First-principles data

NdHBr2 (P63/mmc)
functional: r2SCAN+rVV10
barrier height for layer gliding: 1.17 meV/Å^2
interlayer sliding barrier (at the harder gap if there are two): 1.17 meV/Å^2

rhombohedral Y₂ReAl₃ (R3̄m, No. 166)
functional: r²SCAN
atomic volume: 19 Å³/atom

rhombohedral LaHfN₂ (R3̄m, No. 166)
functional: r²SCAN
formation energy per atom: -1.8 eV atom⁻¹

monoclinic Ba₄Ti₆Si₄O₂₅ (C2/m, No. 12)
functional: r2SCAN+U
mass per unit volume: 4.34 g/cm^3
signed distance to the hull of all other phases (positive above): 61 meV atom⁻¹
total DOS at the Fermi energy: 0.20 per eV per atom

Ti3C2P (P63/mmc), (0001) surface
functional: r²SCAN
work function: 5.0 eV

monoclinic Ca₃MgGe₂O₈ (P2₁/c, No. 14)
functional: HSE
theoretical bandgap: 5.5 eV

Sr3Cd2Sn3 (Cmcm), (010) surface
functional: r²SCAN
remark: on (010), next to Sn and Sr
energy barrier for H₂ dissociation from the molecularly adsorbed state (r²SCAN): 0.65 eV
r2SCAN activation energy for H₂ dissociation from the gas phase: 0.554 eV
r2SCAN final-state (FS) energy of H₂ split into neighbouring adsorbates: 0.42 eV
r2SCAN transition-state energy for H₂ dissociation: 0.55 eV

rhombohedral LaAgO₂ (R3̄m, No. 166)
functional: r2SCANh
theoretical E_g^dir: 4.15 eV
theoretical band gap with SOC: 3.99 eV
mass per unit volume: 5.97 g/cm^3
signed distance to the hull of all other phases (positive above): -1 meV atom⁻¹

Ti4Cu2O (Fd-3m), (100) surface
functional: r²SCAN
E_surf: 2.2 J/m^2

trigonal GaGeO₃ (P3̄1m, No. 162)
functional: an optimally tuned hybrid (PBE-based, with a spin-orbit correction)
min. direct gap minus E_g (optimally tuned hybrid DFT): 0.08 eV

orthorhombic CuInSeS (I2₁2₁2₁, No. 24), (011) face
functional: r2SCAN+rVV10
E_surf: 0.6 J/m^2

tetragonal ZrTa₂N (P4/nmm, No. 129), (001) face
functional: r²SCAN
E_surf: 1.4 J/m^2

tetragonal Al₂TeS₂ (I4₁md, No. 109)
functional: HSE
theoretical bandgap: 3.5 eV

hexagonal TmZr₅ (P6̄2m, No. 189), (213̄0) face
functional: r²SCAN
E_surf: 1.7 J/m^2

cubic CaLa₁₂Ni₆ (Im3̄, No. 204)
functional: r²SCAN
theoretical bandgap: 0.0 eV

rhombohedral HgNi₇C₃₂O₃₂ (R3, No. 146)
functional: r2SCAN+rVV10
net magnetization: 0.0 μB per atom